First-principles data

[HSE06 on r2SCAN geometries] Li-doped ZnTe (F-43m, 6.25% of Zn sites substituted, 1.1×10²¹ cm⁻³), ordered doping with neutral centers, lattice parameters constrained to undoped r2SCAN+rVV10 values, excluding spin-orbit coupling (remark: not checked against measurements): energy of the conduction valley at L relative to the band edge (undoped host) = 0.398 eV, change on doping in the energy of the conduction valley at L relative to the band edge = -0.032 eV
[rev-vdW-DF2] interstitial F atom in the subsurface layers of the Co/Si-terminated CoSi(100) slab, 1.3 F atoms/nm², lowest-energy site 2.15–4.3 Å below the surface: vibrational frequency of F in the fixed host (lowest of three modes) = 197 cm⁻¹, vibrational frequency of F in the fixed host (middle of three modes) = 309 cm⁻¹, vibrational frequency of F in the fixed host (highest of three modes) = 484 cm⁻¹
[PBEsol (partly with r2SCAN force constants) + T-matrix and Boltzmann transport] ZnInGaO4 (IGZO) (R3m), Pb atom occupying a Zn lattice site, ordered approximant, 1e20 defects/cc, each with charge +2, excl. free-carrier scattering, directional avg. (remark: the same calculation in r2SCAN missed its lab check on dopants that give free carriers; the real, disordered material conducts heat much less well): lattice thermal conductivity at 300 K (with only the defect's mass change) = 17.1 W/(m K)
[HSE06] BN (boron nitride) (F-43m), C atom occupying a N lattice site complexed with a vacant B site, charge 0, spin 1, about C3v symmetry, nucleus: B with 4 N at 1.53 to 1.58 Å, 1.53 Å from the atom with the most spin, mean of 6 alike (remark: in a test radical the isotropic part was over 25% off the all-electron value): principal ¹¹B hyperfine value (smallest in size) = -4.83 MHz, principal ¹¹B hyperfine value (middle in size) = -8.77 MHz, principal ¹¹B hyperfine value (largest in size) = -9.58 MHz, core-polarization part of the isotropic ¹¹B hyperfine coupling = 0.68 MHz
[PBEsol] Nb_3 on graphene, most stable configuration found, no reaction with the surface (remark: the same calculation in r2SCAN+rVV10 missed its lab check): binding energy per atom against isolated adatoms (positive if bound) = 2.48 eV, energy to detach one atom as an isolated adatom = 4.48 eV, energy per atom relative to the bulk metal = 3.23 eV
[optB88-vdW//rev-vdW-DF2] Ru(dmbd)(CO)3 adsorbed on Al-terminated RuAl(100) precovered with 14.9 Al per nm², 1.61 nm² cell, dmbd: 2,3-dimethylbutadiene (remark: the same calculation in rev-vdW-DF2 missed its lab check on clean surfaces; the surface itself rearranges; an adsorbed state may be short-lived; the layer is metastable): adsorption energy (negative if bound) = -2.42 eV, change in adsorption energy from the clean surface (positive if weaker) = -0.98 eV
[r2SCAN+rVV10] bare, unpassivated (110) GaAs, Cl atom (bonded to Ti; one of 2 alike) of intact adsorbed TiCl4, θ = 0.74 nm⁻²: bond length Cl-Ti = 2.21 Å, height above the adsorbate-free surface's top heavy atom = 2.9 Å
[r2SCAN+rVV10] InP (110) surface, bare before adsorption, with 16.3 × 10¹⁴ Br atoms/cm² adsorbed, A = 1.47 nm² per surface cell (remark: a lower structure may exist; a rebuilt layer, which a real surface needn't reach; this method missed its lab check on level shifts): shift of the vacuum level from the unmodified surface (against the potential deep in the slab) = 1.44 eV
[HSE06] wurtzite AlN (P63mc), Ca on Al's site next to Zr on Al's site, charge -1, spin 1/2, about Cs symmetry, nucleus: Ca with 4 N at 2.19 to 2.26 Å, part of the defect, 3.23 Å from the atom with the most spin (remark: the isotropic part lacks core polarization): principal ⁴³Ca hyperfine value (smallest in size) = -0.53 MHz, principal ⁴³Ca hyperfine value (middle in size) = 1.41 MHz, principal ⁴³Ca hyperfine value (largest in size) = 1.81 MHz
[B3LYP-D4/C-PCM] silicon nitride cluster model SiF3-N(SiH3)2 in the second intermediate state of its Si–N bond-breaking reaction with H3PO4 in water, no further explicit waters, etchant at 1 mol/L, associative path; at this point: adduct: Si-N distance (bond to the leaving group) = 1.959 Å, Si-O distance (new bond) = 1.669 Å, angle between the new bond and the bond to the leaving group = 86 degrees
[optB88-vdW//rev-vdW-DF2] step in which adsorbed cyclo[CCCHCHCHCH] gives up H to the Si/Ti-terminated TiSi2(131) surface of the C54 phase (axes a < b < c), leaving cyclo[CCCCHCHCH]* (remark: the same calculation in rev-vdW-DF2 missed its lab check): activation barrier from the adsorbed reactant = 1.39 eV
[r2SCAN] Nb (niobium metal) (Im-3m), pair of hydrogen and nitrogen interstitials, 108 atoms in the defect-free supercell (remark: not checked against measurements; the interaction reaches far, so further shells and periodic images may matter): binding energy (of the most stable configuration found, positive if they attract) = 0.076 eV
[HSE06 on r2SCAN+rVV10 geometries] 180° (10-10) wall in R3c-structured LiNbO3, X wall, -3% biaxial strain in the (0001) plane (remark: not checked against measurements; the cell's two walls differ): barrier for the whole wall to move one step = 32.2 mJ/m²
[DD-PBE0 on HSE06 geometries] bixbyite indium sesquioxide (Ia-3), Ru atom occupying an In lattice site, charge +1, spin 1, on the In site with 6 O at a mean 2.18 Å, about Ci symmetry, nucleus: Ru with 6 O at 1.97 to 2.05 Å, part of the defect and with the most spin: net spin on the atom (in its Voronoi cell) = 1.619 electrons
[r2SCAN+rVV10] Si/Cu(110) (single adatom) (remark: not checked against measurements): adsorption energy from the free atom (negative if bound) = -5.287 eV
[harmonic transition-state theory on rev-vdW-DF2] CpRh(COD)* -> (COD)Rh(cyclo[CCHCHCHCH])* + H* on rhodium(211), cod: 1,5-cyclooctadiene (remark: this method missed its lab check on barriers; an adsorbate's ring lies on the surface, and has nearly left its metal): log10 of the forward rate constant in s⁻¹ (200 °C) = 9.7, log10 of the forward rate constant in s⁻¹ (300 °C) = 10.4, log10 of the forward rate constant in s⁻¹ (400 °C) = 10.8, log10 of the backward rate constant in s⁻¹ (300 °C, per site at unit coverages) = -0.6
[HISS + transition-state theory with a kT/h prefactor] dangling bond of As3≡Ga• type near the In0.5Ga0.5As(110)/Al2O3 interface, 1.2 Å into the In0.5Ga0.5As from interface 1, the upper (110) face of In0.5Ga0.5As against Al2O3, total charge -1, reaction: Ga-H + H in a bond of the channel → bare Ga + H2 (remark: one path at one site in one model; the atom ends bonded to another, not bare; the bonds that change differ from those named; not checked against measurements): log10 of the zero-point-corrected reverse rate per second (at 125 °C) = 0.8, log10 of the zero-point-corrected reverse rate per second (at 400 °C) = 6.0
[ωB97X-D3(BJ)] prereaction complex for gas-phase formation of Ti(CH3O)4 and HF from Ti(CH3O)3F and CH3OH by protonolysis, multiplicity: singlet: entropy at 298 K and 1 bar relative to the separated reactants = -160.5 J/(mol K), total Hirshfeld charge on the first reactant's atoms = -0.17 e
[PBEsol on HSE06 geometries] HfO2 (Pca21), F on O's site next to Sr on Hf's site, charge 0, spin 1/2, on the O site with 3 Hf at a mean 2.10 Å, about C1 symmetry (remark: this charge is never the stable one; the electron may be partly the host's own): net spin on all the F atoms = 0.00 electrons, net spin on all the Hf atoms = -0.01 electrons, net spin on all the O atoms = 0.99 electrons, net spin on all the Sr atoms = 0.02 electrons
[r2SCAN+rVV10] wurtzite ZnO(10-10) bearing 11.9 F per nm² after fluorination, C atom (in C5H7O2; bonded to H and 2 C) of reacted acetylacetone (enol) (split into C5H7O2 (on Zn) and H (on O)), θ = 0.75 nm⁻² (remark: the surface is metastable, as it has a lower form; other products may be lower): bond length C-H = 1.08 Å, shortest bond length C-C = 1.39 Å, longest bond length C-C = 1.40 Å, height above the adsorbate-free surface's top heavy atom = 1.4 Å
[r2SCAN] amorphous Ga-Zn oxide (Ga:Zn = 1:2), O atom (of a hydroxyl; neighbours Zn at 1.99 Å (which has 4 O), Zn at 2.01 Å (4 O), Zn at 2.03 Å (5 O); H at 0.985 Å; 0.99 Å from the defect) at interstitial H (charge +1; as a hydroxyl; nearest metals Zn at 2.4 Å, Zn at 2.4 Å, Zn at 2.4 Å, Ga at 2.6 Å and Zn at 2.8 Å) (remark: such values missed their lab check; a learned potential made the glass; includes a lasting rearrangement of the glass): quadrupole coupling C_Q of ¹⁷O = -5.17 MHz, field-gradient asymmetry η = 0.29
[rev-vdW-DF2] α-cristobalite SiO2(101) with 4.9 single silanols per nm², band of the rock of CH3 bonded to Si (the highest in wavenumber of 3 such; 2 modes per cell) at the reacting site after the step O-H* + SiMe3(OMe) → O-SiMe2(OMe)* + CH4, 1.6 nm² cell (remark: not checked against measurements; the product may have lower forms): infrared intensity (per cell, field normal to the surface) = 21 km/mol
[r2SCAN ΔSCF on r2SCAN+rVV10 geometries] bare (111)-oriented iridium surface, O atom (bonded to C and Ti, and to Ir of the surface; one of 3 alike) of intact adsorbed Ti(OMe)4, θ = 0.98 nm⁻² (remark: not checked against measurements): core-level O 1s binding-energy shift (relative to O bonded to C and Ti in gaseous Ti(OMe)4, after adding the adsorbate-free surface's work function) = -0.46 eV, initial-state part of the O 1s shift (relative to O bonded to C and Ti in gaseous Ti(OMe)4, after adding the adsorbate-free surface's work function) = 2.10 eV, final-state (screening) part of the O 1s shift (relative to O bonded to C and Ti in gaseous Ti(OMe)4, after adding the adsorbate-free surface's work function) = -2.56 eV
[PBEsol] β-Si3N4(0001) with NH2 and NH coverages of 6.0 and 6.0 nm⁻², band of the N-H stretch of hydrogen-bonded NH2 bonded to Hf and Si (one mode per cell) at the reacting site before the step N-H* + N-HfCl3* → (N)2HfCl2* + HCl (earlier: HfCl4 binds at N-H and loses Cl as HCl), A_cell = 1.5 nm² (remark: such values missed their lab check in r2SCAN+rVV10): harmonic wavenumber = 3163 cm-1
[RPBE-D3//r2SCAN+rVV10] RuCp2 adsorbed on hydroxylated MgO(111), with 13.1 bridging OH per nm², 1.09 intact molecules per nm² (remark: not checked against measurements): adsorption energy (negative if bound) = -0.74 eV
[r2SCAN] bare Si(111), with adatoms and rest atoms (2×2), one impact of a neutral 50 eV Ar atom, normal incidence, impact parameter 1.28 Å to Si (1.3 Å below the top) and 1.35 Å to another Si (1.8 Å below the top), slab at 0 K (remark: not checked against measurements; not converged with the k-mesh; one trajectory, not a mean): lasting energy change (of the relaxed slab holding the Ar and whatever left it, at rest, over the untouched slab and the free projectile) = 13.06 eV
[r2SCAN] hollow-site C adatom dangling bond backed by three Si near the SiO2/4H-SiC interface on the polar faces (model 3), 0.5 Å into the amorphous SiO2 from interface 1, the Si face, (0001), of 4H-SiC against SiO2, total charge 0, reaction: C-H → H in one of that atom's back bonds (remark: one path at one site in one model; only H's modes are counted, with one too many at the saddle; the same calculation in HSE06 missed its lab check): zero-point correction to the forward barrier (with hydrogen) = 0.037 eV, zero-point correction to the forward barrier (with deuterium) = 0.026 eV, zero-point correction to the reverse barrier (with hydrogen) = -0.046 eV, zero-point correction to the reverse barrier (with deuterium) = -0.032 eV, zero-point correction to the reaction energy (with hydrogen) = 0.083 eV, zero-point correction to the reaction energy (with deuterium) = 0.059 eV
[r2SCAN with semicore states] amorphous In-Ga-Zn oxide (In:Ga:Zn = 2:1:3), O atom (bonded to 1 In, 1 Ga and 2 Zn at 1.87 to 2.24 Å), defect-free, quenched sample 3 (remark: such values missed their lab check; a learned potential made the glass): quadrupole coupling C_Q of ¹⁷O = -2.87 MHz
[r2SCAN] amorphous In-Zn oxide (In:Zn = 1:5), Zn atom (bonded to 4 O; 2.44 Å from the defect) at interstitial H (charge +1; as a hydroxyl; nearest metals Zn at 2.3 Å, Zn at 2.4 Å, Zn at 2.8 Å, Zn at 2.8 Å and Zn at 2.8 Å) (remark: such values missed their lab check; a learned potential made the glass): quadrupole coupling C_Q of ⁶⁷Zn = -25.5 MHz, field-gradient asymmetry η = 0.77
[TASK on r2SCAN+rVV10 geometries] short-circuited W(110)/ZrO2(001)/W(110) capacitor with a polar Pca2_1 film, 8 cation planes thick, bcc W strained to fit the film, abrupt single-domain model, polarization counted from cubic fluorite, with 1 O added for each outermost cation at its top interface (remark: not checked against measurements; such voltages were far off in lab checks, mostly with the wrong sign): built-in voltage (top electron barrier minus bottom, at zero displacement field) = -0.09 V
[rev-vdW-DF2//r2SCAN+rVV10] unpassivated ZrN(100) surface, etch step *NH2 + *NH → *N + NH3(g) (NH3 forming from NH2 and a neighbouring NH; once the site has reacted with 3 HCl), A = 1.36 nm² per surface cell (remark: not checked against measurements; a higher saddle may lie on the way; its electronic state is in doubt; the initial surface may have a lower form; the saddle covers only a later part of the step; the saddle covers only part of the step): reverse barrier (from the adsorbed products) = 1.22 eV
[BEEF-vdW on rev-vdW-DF2 geometries] bare rutile TiO2(110), ordered monolayer of the phosphonic acid C18H39O3P (R-PO(OH)2 → RPO3H* + H*, R = octadecyl, H* on a surface anion) (remark: not checked against measurements; sensitive to the slab's thickness; a small difference, which magnifies errors; at one density or more, protons moved, so the layer isn't quite the equation's product): reaction energy per added molecule (on going from 2.61 to 3.49 per nm², negative if favourable) = -2.3 eV